Relaxed structures from a DFT study of the reaction Zn-O + CH3OH → Zn-OCH3 + H-O of one molecule with one Zn-O bond in amorphous InGaZnO4

They can include metastable forms, forms that only their symmetry keeps from distorting, and reference structures, such as a clean host or a free molecule. Many lattices were held, and may come from another functional. Learned potentials proposed many of the starting structures, and made any amorphous part.

A cell of the film with the gas or its products, at a minimum along the reaction's path (1 C, 15 Ga, 4 H, 15 In, 61 O and 15 Zn atoms), relaxed in r2SCAN+rVV10:
111
Lattice="11.1948 -0.2622 -0.1347 -0.2633 10.8024 -0.077 -0.1299 -0.0784 10.6733" pbc="T T T"
O 5.1 0.573 0.087
O 10.271 1.835 0.193
O -0.157 9.99 0.189
O 7.839 10.213 0.207
O 7.205 2.748 0.342
O 3.895 2.999 0.333
O 9.431 7.637 0.586
Zn 8.451 1.275 0.73
Ga 0.069 7.503 0.676
Ga 3.203 8.108 0.746
Zn 6.346 9.031 0.75
Ga 9.396 9.432 0.833
Zn 8.279 6.211 0.916
Zn 2.855 4.6 1.005
Ga 5.585 6.079 0.965
O 3.794 6.366 1.041
Zn 0.469 0.97 1.061
In 10.571 3.89 1.051
In 3.488 1.002 1.387
O 1.583 8.094 1.597
O 4.644 8.93 1.585
O 5.652 4.502 1.837
O 6.771 7.305 1.812
O -0.052 6.078 1.915
O 8.641 4.675 1.989
Ga 7.24 3.428 2.148
O 8.472 1.852 2.605
O 9.527 9.975 2.594
O 3.005 10.423 2.837
O 0.932 1.109 2.922
O 11.016 3.201 2.947
O 2.501 4.649 2.901
O 3.386 2.259 3.222
In 1.587 6.64 3.248
Zn 10.228 1.223 3.276
Ga 4.358 9.084 3.42
O 6.162 2.667 3.503
Ga 1.577 2.991 3.484
Zn 1.22 10.128 3.542
In 4.61 4.101 3.634
Zn 9.855 5.326 3.595
Ga 6.969 7.044 3.639
O 8.795 7.131 3.877
Ga 9.746 8.721 3.922
O 3.242 7.7 4.088
O 0.358 8.513 4.122
O 6.224 5.54 4.376
O 5.047 10.566 4.385
Ga 3.897 0.918 4.476
O 5.823 8.191 4.512
In 7.785 2.096 4.656
O 0.438 5.787 4.838
O 8.869 4.15 4.886
O 9.879 1.528 5.21
O 1.288 3.009 5.346
O 2.355 -0.008 5.354
O 3.699 4.772 5.433
Zn 10.516 3.339 5.515
O 9.474 9.583 5.525
In 4.308 6.867 5.746
Zn 0.476 7.55 5.896
O 4.114 1.901 6.025
O 7.642 0.517 6.061
In 7.425 5.097 6.063
In 6.057 9.709 6.056
O 6.703 3.086 6.298
In 1.727 4.821 6.393
Ga 9.58 0.436 6.736
O 9.982 6.903 6.665
Ga 2.538 9.639 6.653
In 2.103 1.659 6.772
O 2.241 6.799 6.767
O 4.198 8.851 6.847
Ga 9.085 8.439 6.923
In 4.726 3.665 6.996
O 5.559 5.796 7.097
O 7.255 8.276 7.157
O 0.93 9.016 7.355
O -0.124 4.3 7.5
Ga 7.001 1.697 7.558
O 0.255 1.251 7.865
O 2.713 3.385 7.898
O 8.803 1.787 8.003
O 8.006 5.43 8.009
H 3.702 5.561 8.026
O 2.922 0.131 8.127
O 9.304 9.86 8.138
O 6.261 0.074 8.159
In 10.048 5.648 8.333
Zn 6.504 6.867 8.497
Zn 1.708 7.519 8.549
O 5.884 2.906 8.704
In 10.514 2.573 8.899
Zn 7.436 9.708 8.876
In 4.34 9.937 9.024
In 0.595 10.346 9.005
C 3.655 5.658 9.098
H 4.192 6.581 9.337
Zn 7.488 4.127 9.482
O 2.31 5.828 9.49
O 0.055 7.192 9.544
Zn 2.333 2.631 9.64
H 4.151 4.809 9.577
O 5.881 8.493 9.551
H 1.721 5 9.752
O 2.756 8.73 9.755
O 9.483 4.247 9.869
O 6.644 5.767 10.241
Ga 5.386 2.26 10.369
O 1.873 0.958 10.528
O 1.094 3.93 10.538

A cell of the film after the reaction (1 C, 15 Ga, 4 H, 15 In, 61 O and 15 Zn atoms), relaxed in r2SCAN+rVV10:
111
Lattice="11.1948 -0.2622 -0.1347 -0.2633 10.8024 -0.077 -0.1299 -0.0784 10.6733" pbc="T T T"
O 5.071 0.626 0.063
O 10.215 1.813 0.214
O -0.122 10.001 0.153
O 7.865 10.198 0.201
O 7.186 2.75 0.342
O 3.871 3.067 0.327
O 9.489 7.634 0.503
Zn 8.397 1.251 0.741
Ga 0.107 7.44 0.66
Ga 3.247 8.181 0.787
Zn 6.37 9.045 0.757
Ga 9.438 9.424 0.798
Zn 2.995 4.807 0.897
Zn 8.339 6.231 0.904
Zn 0.46 0.979 1.038
Ga 5.677 6.131 0.968
In 10.427 3.854 1.081
O 3.943 6.533 1.236
In 3.486 1.027 1.398
O 1.596 8.069 1.588
O 4.672 9.084 1.591
O 5.651 4.52 1.791
O 6.849 7.361 1.813
O -0.059 6.034 1.902
O 8.603 4.7 2.015
Ga 7.215 3.438 2.14
O 8.465 1.864 2.603
O 9.554 9.955 2.567
O 2.483 4.655 2.77
O 2.978 10.443 2.847
O 0.924 1.129 2.901
O 10.992 3.213 2.956
O 3.378 2.277 3.222
In 1.595 6.64 3.243
Zn 10.221 1.213 3.269
Ga 1.567 3.016 3.442
Ga 4.354 9.109 3.428
O 6.141 2.686 3.489
In 4.589 4.13 3.584
Zn 9.873 5.333 3.626
Ga 6.982 7.066 3.641
Zn 1.2 10.146 3.552
O 8.809 7.125 3.89
Ga 9.761 8.714 3.914
O 3.217 7.743 4.12
O 0.37 8.514 4.136
O 6.223 5.552 4.341
O 5.027 10.586 4.401
Ga 3.876 0.933 4.483
O 5.814 8.204 4.492
In 7.767 2.096 4.643
O 0.465 5.814 4.846
O 8.868 4.142 4.883
O 9.867 1.506 5.198
O 1.282 3.012 5.315
O 2.338 -0.01 5.37
O 3.674 4.789 5.376
Zn 10.503 3.308 5.514
O 9.462 9.572 5.511
In 4.292 6.87 5.746
Zn 0.503 7.563 5.94
O 7.623 0.516 6.041
O 4.092 1.911 6.03
In 7.407 5.095 6.032
In 6.044 9.707 6.051
O 6.682 3.086 6.276
In 1.711 4.805 6.394
Ga 9.562 0.414 6.724
O 9.99 6.908 6.674
Ga 2.537 9.627 6.661
In 2.075 1.663 6.761
O 2.264 6.742 6.85
Ga 9.054 8.424 6.903
O 4.196 8.843 6.854
In 4.706 3.69 6.969
O 5.538 5.785 7.077
O 7.224 8.239 7.11
O 0.979 8.955 7.408
Ga 6.973 1.699 7.536
O -0.152 4.271 7.485
O 0.245 1.219 7.863
O 2.709 3.403 7.871
O 8.775 1.771 7.978
O 7.987 5.431 7.972
O 2.932 0.142 8.124
O 6.25 0.076 8.146
H 3.692 5.63 8.13
O 9.251 9.846 8.114
In 10.022 5.623 8.311
Zn 6.497 6.874 8.475
O 5.876 2.924 8.688
Zn 1.823 7.359 8.659
In 10.459 2.533 8.894
Zn 7.426 9.716 8.871
In 4.344 9.948 9.029
In 0.689 10.337 9.008
C 3.784 5.675 9.208
H 4.311 6.623 9.415
Zn 7.457 4.138 9.452
H 4.432 4.848 9.533
Zn 2.392 2.652 9.609
O 0.154 6.997 9.56
O 5.891 8.512 9.55
O 2.507 5.659 9.793
O 2.759 8.739 9.776
O 9.418 4.24 9.867
H 1.144 4.612 9.927
O 6.711 5.811 10.236
Ga 5.36 2.31 10.361
O 0.858 3.768 10.361
O 1.884 1.004 10.532

A cell of the film with the gas or its products, at a minimum along the reaction's path (1 C, 15 Ga, 4 H, 15 In, 61 O and 15 Zn atoms), relaxed in r2SCAN+rVV10:
111
Lattice="11.1948 -0.2622 -0.1347 -0.2633 10.8024 -0.077 -0.1299 -0.0784 10.6733" pbc="T T T"
O 3.549 6.172 -0.068
O 5.052 0.542 0.023
O -0.145 9.98 0.016
O 7.909 10.349 0.045
O 10.199 1.835 0.137
O 3.834 2.969 0.343
O 9.408 7.612 0.298
O 7.073 2.814 0.364
Ga 3.011 7.914 0.531
Zn 6.002 9.809 0.456
Ga -0.009 7.338 0.644
Ga 9.408 9.423 0.633
Zn 8.404 1.398 0.704
Zn 2.627 4.697 0.757
Ga 5.256 6.275 0.842
Zn 8.171 6.272 0.796
Zn 0.429 0.971 0.891
In 10.435 3.853 1.083
In 3.343 1.035 1.328
O 1.494 7.933 1.534
O 4.423 7.803 1.684
O 5.517 4.758 1.843
O 10.99 5.795 1.875
O 6.881 7.261 1.948
O 8.534 4.787 1.959
H 6.609 8.229 1.962
Ga 7.103 3.618 2.089
O 6.003 9.601 2.324
O 9.725 9.935 2.407
O 3.055 10.122 2.38
H 8.015 -0.136 2.466
O 8.568 2.05 2.547
O 1.049 1.132 2.719
O 2.503 4.691 2.737
O 11.032 3.199 2.966
C 6.9 10.448 3.011
Zn 10.295 1.243 3.187
O 3.41 2.231 3.222
In 1.549 6.644 3.277
Ga 4.34 8.947 3.282
Zn 1.338 10.078 3.337
H 6.641 0.56 3.359
O 6.14 2.746 3.432
Ga 1.61 3.019 3.394
In 4.56 4.173 3.598
Zn 9.78 5.429 3.571
Ga 6.984 6.983 3.782
Ga 9.789 8.775 3.847
H 7.295 9.955 3.907
O 8.81 7.196 3.962
O 0.379 8.55 4.096
O 3.095 7.787 4.228
O 6.295 5.452 4.45
O 4.683 10.4 4.521
Ga 3.896 1.037 4.572
In 7.837 2.283 4.602
O 5.751 8.09 4.604
O 8.89 4.238 4.909
O 0.437 5.822 4.89
O 9.88 1.548 5.119
O 2.28 0.101 5.191
O 1.329 3.048 5.276
Zn 10.564 3.373 5.384
O 3.664 4.819 5.377
O 9.375 9.613 5.434
In 4.229 6.895 5.821
Zn 0.418 7.558 5.902
O 7.553 0.603 5.952
In 5.987 9.738 6.031
O 4.11 1.981 6.108
In 7.43 5.133 6.159
O 6.659 3.164 6.268
In 1.698 4.821 6.426
Ga 2.48 9.657 6.414
Ga 9.539 0.485 6.658
O 9.942 6.943 6.729
In 2.054 1.729 6.752
Ga 9.001 8.469 6.848
O 2.296 6.703 6.919
O 4.11 8.877 6.865
In 4.678 3.797 7.044
O 5.416 5.831 7.22
O 7.173 8.326 7.185
O 0.949 8.971 7.237
Ga 6.952 1.744 7.477
O -0.189 4.296 7.457
O 0.211 1.287 7.788
O 2.84 0.14 7.944
O 8.762 1.823 7.918
O 2.689 3.494 7.906
O 9.266 9.903 8.028
O 6.197 0.126 8.088
O 7.951 5.551 8.072
In 10.032 5.641 8.353
Zn 6.339 6.955 8.563
Zn 1.812 7.482 8.55
O 5.858 2.936 8.687
Zn 7.404 9.784 8.783
In 4.2 9.966 8.828
In 10.464 2.602 8.878
In 0.621 10.358 8.867
Zn 7.362 4.225 9.49
Zn 2.24 2.766 9.623
O 0.329 6.835 9.595
O 5.732 8.637 9.568
O 2.6 8.855 9.708
O 9.361 4.262 9.878
Ga 5.296 2.285 10.323
O 6.485 5.884 10.261
O 1.849 0.995 10.363
O 0.898 3.833 10.592

A cell of the film after the reaction (1 C, 15 Ga, 4 H, 15 In, 61 O and 15 Zn atoms), relaxed in r2SCAN+rVV10:
111
Lattice="11.1948 -0.2622 -0.1347 -0.2633 10.8024 -0.077 -0.1299 -0.0784 10.6733" pbc="T T T"
O 3.546 6.162 -0.059
O 5.053 0.533 0.027
O -0.147 9.974 0.02
O 7.9 10.343 0.048
O 10.194 1.83 0.141
O 3.836 2.963 0.344
O 9.405 7.61 0.289
O 7.07 2.813 0.369
Ga 3.006 7.908 0.515
Zn 5.987 9.777 0.462
Ga -0.008 7.346 0.64
Ga 9.401 9.42 0.632
Zn 8.398 1.393 0.711
Zn 2.626 4.688 0.759
Ga 5.258 6.282 0.839
Zn 8.174 6.269 0.799
Zn 0.425 0.966 0.897
In 10.435 3.852 1.082
In 3.345 1.035 1.33
O 1.498 7.935 1.529
O 4.451 7.851 1.629
O 5.515 4.768 1.848
O 10.991 5.798 1.867
O 8.536 4.786 1.962
O 6.887 7.257 1.955
H 6.628 8.229 1.973
Ga 7.1 3.622 2.091
O 6.021 9.6 2.334
O 9.723 9.926 2.406
O 3.057 10.129 2.389
H 8.025 -0.134 2.465
O 8.568 2.054 2.551
O 1.04 1.133 2.727
O 2.499 4.685 2.737
O 11.029 3.206 2.967
C 6.903 10.471 3.007
Zn 10.292 1.248 3.189
O 3.406 2.23 3.227
H 6.637 0.591 3.315
In 1.546 6.64 3.269
Ga 4.351 8.952 3.269
Zn 1.34 10.082 3.341
O 6.138 2.753 3.435
Ga 1.605 3.019 3.398
In 4.555 4.174 3.599
Zn 9.788 5.416 3.575
Ga 6.993 6.982 3.789
Ga 9.793 8.771 3.848
H 7.288 10.009 3.922
O 8.82 7.189 3.966
O 0.388 8.55 4.097
O 3.125 7.755 4.187
O 6.287 5.458 4.459
O 4.689 10.402 4.517
Ga 3.897 1.035 4.574
In 7.834 2.281 4.604
O 5.764 8.096 4.604
O 8.887 4.233 4.914
O 0.434 5.822 4.884
O 9.879 1.545 5.121
O 2.281 0.1 5.195
O 1.323 3.048 5.279
Zn 10.557 3.367 5.403
O 3.662 4.814 5.38
O 9.376 9.61 5.434
In 4.238 6.893 5.809
Zn 0.416 7.558 5.899
O 7.554 0.603 5.956
In 5.987 9.739 6.031
O 4.108 1.979 6.11
In 7.427 5.129 6.162
O 6.655 3.162 6.269
In 1.698 4.823 6.422
Ga 2.476 9.664 6.425
Ga 9.538 0.483 6.66
O 9.945 6.942 6.733
In 2.052 1.732 6.755
Ga 9.004 8.468 6.849
O 2.292 6.712 6.9
O 4.106 8.877 6.857
In 4.676 3.796 7.048
O 5.411 5.831 7.224
O 7.176 8.327 7.184
O 0.942 8.977 7.236
Ga 6.951 1.743 7.479
O -0.187 4.295 7.461
O 0.211 1.288 7.791
O 8.762 1.824 7.919
O 2.687 3.498 7.909
O 2.84 0.145 7.951
O 9.266 9.904 8.03
O 6.195 0.126 8.088
O 7.949 5.548 8.074
In 10.03 5.639 8.357
Zn 1.803 7.482 8.536
Zn 6.34 6.954 8.561
O 5.858 2.933 8.69
Zn 7.401 9.783 8.785
In 4.2 9.964 8.827
In 10.462 2.599 8.883
In 0.617 10.357 8.872
Zn 7.359 4.224 9.493
Zn 2.239 2.761 9.624
O 0.332 6.832 9.593
O 5.733 8.634 9.556
O 2.594 8.85 9.694
O 9.358 4.258 9.879
Ga 5.298 2.274 10.324
O 6.487 5.885 10.262
O 1.845 0.993 10.37
O 0.895 3.827 10.591

A cell of the film after the reaction (1 C, 15 Ga, 4 H, 15 In, 61 O and 15 Zn atoms), relaxed in r2SCAN+rVV10:
111
Lattice="11.1948 -0.2622 -0.1347 -0.2633 10.8024 -0.077 -0.1299 -0.0784 10.6733" pbc="T T T"
O 5.053 0.57 0.018
O 10.248 1.747 0.134
O 1.126 4.057 0.053
O 7.878 10.143 0.207
O 3.924 3.06 0.324
O 7.185 2.642 0.351
O 3.709 6.372 0.4
Zn 8.242 6.424 0.606
Ga 5.473 6.001 0.736
Ga 3.181 8.133 0.719
Zn 6.249 9.046 0.729
Zn 0.316 0.701 0.939
Zn 8.515 1.178 0.857
Zn 2.642 4.82 0.945
Ga 0.142 7.448 0.988
In 10.506 3.742 1.218
In 3.465 1.174 1.344
O 9.694 7.994 1.266
O 6.657 7.255 1.618
O 4.551 8.841 1.712
O 5.568 4.582 1.837
O 8.509 4.9 1.802
O 1.715 7.994 1.814
Ga 7.21 3.558 2.01
O -0.111 5.987 2.258
O 8.784 2.29 2.547
H 6.765 9.599 2.548
O -0.177 10.715 2.593
O 0.391 2.839 2.727
O 2.967 10.625 2.814
O 2.604 4.998 2.946
O 8.651 10.356 2.912
Ga 9.756 8.846 2.993
O 3.37 2.438 3.246
Zn 10.329 1.172 3.278
Zn 9.427 5.741 3.321
C 7.324 10.239 3.255
H 7.063 0.396 3.36
O 6.295 2.703 3.426
Ga 6.799 7.146 3.491
Ga 4.176 9.16 3.513
In 1.51 6.765 3.593
Zn 1.283 9.999 3.574
Ga 1.796 3.441 3.675
In 4.765 4.172 3.727
O 8.6 7.479 3.789
O 0.106 8.468 4.003
H 7.256 9.73 4.218
O 6.359 5.565 4.307
O 5.501 8.084 4.44
Ga 3.82 1.06 4.48
O 4.881 10.608 4.494
In 8.009 2.446 4.62
O 2.855 8.235 4.629
O 8.946 4.482 4.78
O 10.104 1.723 5.217
O 2.245 0.14 5.306
H 10.901 2.325 5.313
O 1.275 3.226 5.443
O 3.76 4.92 5.448
O 0.661 6.105 5.378
O 9.759 9.679 5.835
O 7.769 0.685 5.923
Zn -0.007 8.11 5.894
O 4.077 2.098 5.982
Zn 10.269 4.918 6.023
In 4.316 6.963 6.028
In 6.051 9.839 6.032
In 7.363 5.307 6.098
O 6.707 3.218 6.18
Ga 2.564 9.55 6.36
In 1.828 4.903 6.73
Ga 9.704 0.525 6.751
In 2.111 1.762 6.791
O 9.827 6.934 6.837
O 7.083 8.173 6.852
O 4.241 8.959 6.912
Ga 8.873 8.518 6.972
In 4.742 3.803 7.096
O 5.625 5.821 7.253
O 1.121 8.839 7.321
Ga 7.064 1.821 7.403
O 2.845 6.485 7.525
O -0.053 4.562 7.772
O 8.301 4.912 7.835
O 2.929 0.146 7.945
O 0.257 1.278 7.88
O 6.17 0.226 7.974
O 8.843 1.772 7.982
O 2.783 3.409 8.025
O 8.985 9.739 8.4
O 5.933 2.887 8.648
Zn 6.54 7.01 8.611
In 9.944 5.867 8.733
Zn 1.814 7.445 8.729
In 10.48 2.68 8.944
In 4.25 9.996 8.918
In 0.916 10.376 8.926
Zn 7.158 10.052 8.962
Zn 7.525 4.046 9.431
O 5.773 8.632 9.513
O 8.544 7.313 9.596
Zn 2.223 2.823 9.776
O 2.638 8.912 9.826
O 0.372 6.926 9.921
O 6.499 5.609 10.05
O 9.451 4.235 10.057
Ga 9.211 8.959 10.231
Ga 5.371 2.264 10.3
O -0.222 9.707 10.476
O 1.816 1.026 10.572

A cell of the film after the gas was taken out (15 Ga, 15 In, 60 O and 15 Zn atoms), relaxed in r2SCAN+rVV10:
105
Lattice="11.1948 -0.2622 -0.1347 -0.2633 10.8024 -0.077 -0.1299 -0.0784 10.6733" pbc="T T T"
O 5.018 0.625 0.05
O 1.859 1.18 -0.016
O -0.064 9.828 -0.043
O 1.185 4.169 0.069
O 10.23 1.805 0.163
O 3.907 3.107 0.348
O 7.925 10.144 0.304
O 7.168 2.705 0.351
O 3.76 6.464 0.4
Zn 8.301 6.401 0.621
Ga 3.207 8.216 0.727
Zn 8.469 1.214 0.821
Ga 5.52 6.132 0.761
Zn 6.303 9.13 0.78
Zn 2.77 4.856 0.916
Ga 0.162 7.417 0.944
Zn 0.221 0.737 1.06
In 10.593 3.807 1.159
O 9.739 7.977 1.335
In 3.437 1.2 1.372
O 6.74 7.339 1.654
O 4.592 8.925 1.712
O 5.592 4.696 1.847
O 8.579 4.867 1.84
O 1.72 7.982 1.769
Ga 7.199 3.61 2.014
O -0.071 5.994 2.264
O 8.685 2.092 2.591
O 0.444 2.82 2.685
O 10.575 10.465 2.668
O 2.811 10.604 2.789
O 2.672 5.004 2.918
Ga 9.864 8.726 3.079
O 3.383 2.445 3.264
O 6.229 2.793 3.396
Zn 9.522 5.699 3.4
Zn 10.348 1.408 3.471
Ga 6.861 7.234 3.513
Ga 4.188 9.231 3.495
In 1.605 6.782 3.563
Zn 1.154 10.143 3.638
Ga 1.837 3.478 3.653
In 4.773 4.29 3.728
O 8.667 7.525 3.845
O 0.234 8.488 4.091
O 6.384 5.679 4.349
O 5.189 -0.072 4.425
O 5.67 8.294 4.442
Ga 3.832 1.125 4.527
O 3.015 8.122 4.539
In 7.864 2.374 4.596
O 8.977 4.452 4.774
O 2.252 0.192 5.335
O 9.933 1.926 5.275
O 0.645 5.992 5.259
O 1.319 3.306 5.423
O 3.768 4.975 5.461
Zn 10.549 3.791 5.675
O 9.688 9.84 5.76
O 7.65 0.694 5.899
Zn 0.076 7.793 5.937
In 4.344 7.04 6.011
In 6.048 9.89 5.952
O 4.072 2.121 6.053
In 7.507 5.308 6.077
O 6.696 3.258 6.197
Ga 2.5 9.664 6.485
Ga 9.673 0.667 6.662
In 2.088 1.846 6.827
In 1.818 5 6.75
O 9.731 7.019 6.807
O 4.21 9.067 6.864
Ga 8.96 8.662 6.965
In 4.763 3.895 7.095
O 7.126 8.424 7.054
O 5.675 5.92 7.193
O 1.043 8.879 7.328
Ga 6.999 1.832 7.424
O 2.82 6.603 7.493
O -0.104 4.478 7.675
O 0.244 1.331 7.888
O 8.16 5.036 7.942
O 2.872 0.203 8.021
O 6.184 0.233 8.029
O 8.792 1.794 7.968
O 2.774 3.499 8.045
O 9.121 9.772 8.493
In 9.947 5.859 8.577
Zn 6.641 6.992 8.612
O 5.893 2.928 8.659
Zn 1.815 7.524 8.755
Zn 7.196 9.875 8.849
In 10.437 2.676 8.933
In 4.279 10.037 8.938
In 0.835 10.442 8.997
Zn 7.516 4.064 9.486
O 5.765 8.632 9.576
O 8.606 7.318 9.652
Zn 2.196 2.863 9.79
O 2.636 8.984 9.835
O 0.33 6.955 9.852
O 9.486 4.274 10.024
O 6.528 5.652 10.098
Ga 5.343 2.307 10.309
Ga 9.241 8.963 10.284

A cell of the film with the gas or its products, at a minimum along the reaction's path (1 C, 15 Ga, 4 H, 15 In, 61 O and 15 Zn atoms), relaxed in r2SCAN+rVV10:
111
Lattice="10.9419 -0.1545 -0.3054 -0.1543 10.8275 0.1585 -0.3011 0.157 10.7519" pbc="T T T"
Zn 7.128 0.884 0.045
O 7.573 5.021 -0.005
O 7.552 9.832 0.204
O 10.745 4.162 0.319
In 5.501 5.481 0.258
H 0.78 3.456 0.395
O 1.836 9.421 0.375
O 1.703 2.916 0.455
C 2.631 3.971 0.633
H 2.123 4.934 0.646
Zn 5.74 8.67 0.66
Ga 3.246 -0.014 0.776
In 10.243 1.202 0.994
O 1.242 6.748 0.998
O 8.856 7.357 1.006
O 4.223 6.945 1.245
O 4.731 10.13 1.348
O 3.615 1.737 1.399
Ga 5.155 2.719 1.396
O 10.112 10.019 1.44
H 3.116 3.887 1.594
O 6.588 1.653 1.708
Ga 8.511 9.139 1.766
O 9.191 2.813 1.888
In 0.645 8.724 2.118
O 5.123 4.393 2.203
O 6.773 8.796 2.482
In -0.006 4.121 2.719
In 2.941 6.241 2.728
Ga 8.783 6.606 2.733
O 2.11 10.485 2.662
O 0.496 2.039 3.098
In 5.771 10.769 3.073
In 2.561 1.621 3.198
Zn 7.907 2.294 3.182
O 9.614 8.246 3.268
O 2.028 4.494 3.422
O 9.994 5.457 3.396
O 7.119 6.234 3.439
O 7.935 0.279 3.525
O 1.863 7.79 3.523
O 4.562 1.334 3.804
Ga 5.799 4.859 3.858
Ga 6.107 7.816 3.91
O 4.693 6.509 4.098
Zn 2.891 9.352 4.097
O 6.865 3.439 4.446
O 4.804 9.319 4.419
Zn 10.558 8.964 4.827
In -0.05 2.003 5.241
O 2.146 2.013 5.271
O 8.883 2.213 5.326
O 4.502 4.175 5.317
Zn 10.23 5.77 5.277
Ga 8.374 0.325 5.364
O 10.032 10.702 5.398
In 5.226 2.13 5.512
In 2.377 4.15 5.528
O 1.596 9.621 5.547
O 6.789 8.234 5.619
O 0.24 4.159 5.772
O 6.52 0.406 5.851
Zn 4.193 6.655 5.929
O 8.377 5.438 6.08
Ga 7.979 3.618 6.172
O 10.622 7.439 6.176
Ga 5.308 9.622 6.27
O 2.427 6.033 6.502
In 2.02 0.439 6.73
Ga 7.339 6.831 6.683
O 4.132 0.338 6.893
O 3.929 8.292 6.949
In 1.74 8.056 7.049
O 6.412 3.032 7.106
O 5.674 6.236 7.328
Zn 5.063 4.431 7.381
O 8.531 0.256 7.47
O 0.575 1.894 7.549
Zn -0.138 3.938 7.644
Zn 6.908 1.254 7.753
O 3.397 3.534 7.795
O 9.015 3.322 7.895
Zn 10.036 7.494 8.058
O 5.893 9.426 8.094
O 7.98 7.587 8.226
O 1.386 9.815 8.268
Zn 9.752 1.445 8.361
Zn 2.519 5.298 8.38
Ga 4.974 7.714 8.591
Ga 4.242 10.609 8.858
O 1.126 7.133 8.989
In 7.851 9.567 8.982
O 0.94 4.461 9.09
O 5.687 1.065 9.199
Zn 4.249 2.471 9.197
Zn 1.504 2.282 9.334
O 9.467 5.93 9.291
O 9.845 8.977 9.338
O 3.844 6.297 9.36
O 3.026 0.909 9.621
O 3.979 9.004 9.693
Ga 0.387 10.158 9.769
In 8.617 3.859 10.011
O 0.09 1.062 10.14
O 8.521 1.787 10.116
Ga 7.964 6.787 10.115
O 6.146 7.464 10.161
Ga 0.222 5.881 10.269
O 5.08 3.599 10.444
In 2.522 7.759 10.495
H 3.068 4.143 10.589

A cell of the film with the gas or its products, at a minimum along the reaction's path (1 C, 15 Ga, 4 H, 15 In, 61 O and 15 Zn atoms), relaxed in r2SCAN+rVV10:
111
Lattice="10.9419 -0.1545 -0.3054 -0.1543 10.8275 0.1585 -0.3011 0.157 10.7519" pbc="T T T"
O 7.517 4.998 -0.076
H 3.365 3.934 -0.01
Zn 7.163 0.935 0.069
O 1.534 2.96 0.067
O 7.581 9.861 0.222
In 5.484 5.457 0.29
O 10.614 4.497 0.422
O 1.864 9.424 0.409
H 2.016 4.916 0.549
C 2.445 3.91 0.572
Zn 5.778 8.683 0.677
In 10.34 1.197 0.95
O 8.835 7.329 1.006
Ga 3.124 10.764 0.966
O 1.28 6.854 1.086
O 4.27 6.959 1.291
O 3.457 1.724 1.379
O 4.776 10.142 1.377
Ga 5.03 2.686 1.48
O 10.157 10.012 1.498
H 2.683 3.723 1.611
O 6.547 1.695 1.71
O 9.239 2.78 1.837
Ga 8.556 9.115 1.756
In 0.699 8.717 2.211
O 4.977 4.389 2.255
O 6.819 8.814 2.503
In 0.044 4.136 2.66
In 2.984 6.201 2.746
Ga 8.801 6.555 2.721
O 2.161 10.399 2.731
O 0.544 2.045 3.066
Zn 7.92 2.333 3.129
In 5.827 10.776 3.088
In 2.57 1.53 3.258
O 9.655 8.189 3.274
O 9.932 5.355 3.433
O 7.098 6.215 3.376
O 7.969 0.332 3.529
O 2.025 4.506 3.473
O 1.901 7.717 3.617
O 4.614 1.417 3.735
Ga 5.786 4.848 3.863
Ga 6.128 7.804 3.897
O 4.712 6.51 4.142
Zn 2.928 9.264 4.17
O 6.881 3.444 4.432
O 4.834 9.343 4.42
Zn 10.564 8.963 4.835
In -0.047 2.031 5.189
O 2.139 2.003 5.291
O 4.501 4.156 5.346
Zn 10.242 5.759 5.272
Ga 8.401 0.351 5.366
O 8.908 2.232 5.353
O 10.065 10.725 5.385
In 5.254 2.12 5.506
In 2.385 4.156 5.559
O 6.792 8.232 5.607
O 1.598 9.599 5.572
O 0.262 4.151 5.808
O 6.544 0.413 5.851
Zn 4.16 6.667 5.95
O 8.373 5.452 6.083
Ga 7.994 3.637 6.181
O 10.631 7.428 6.175
Ga 5.333 9.624 6.264
O 2.418 6.028 6.58
In 2.024 0.427 6.72
Ga 7.307 6.824 6.675
O 4.146 0.36 6.879
O 3.929 8.309 6.962
O 6.42 3.05 7.098
In 1.732 8.056 7.108
O 5.647 6.238 7.339
Zn 5.053 4.427 7.388
O 8.563 0.241 7.465
O 0.623 1.919 7.618
Zn -0.138 3.874 7.656
Zn 6.987 1.311 7.762
O 9.014 3.316 7.922
O 3.382 3.559 7.854
Zn 9.94 7.475 7.984
O 5.889 9.449 8.096
O 7.905 7.627 8.197
O 1.356 9.841 8.272
Zn 9.767 1.433 8.385
Zn 2.519 5.289 8.45
Ga 4.977 7.708 8.605
Ga 4.343 10.596 8.838
In 7.845 9.584 8.997
O 0.779 4.703 9.104
O 1.113 7.255 9.082
O 5.755 1.091 9.189
Zn 4.289 2.47 9.207
O 9.408 5.986 9.226
Zn 1.596 1.881 9.359
O 3.842 6.297 9.4
O 9.796 8.87 9.374
O 3.171 0.824 9.659
O 4.008 9.007 9.702
Ga 0.36 9.995 9.798
H 0.846 3.924 9.859
O 0.057 0.896 10.124
O 8.567 1.794 10.114
In 8.686 3.875 10.095
Ga 7.924 6.781 10.101
O 6.138 7.476 10.175
Ga 0.1 6.128 10.384
O 4.99 3.578 10.533
In 2.577 7.77 10.548
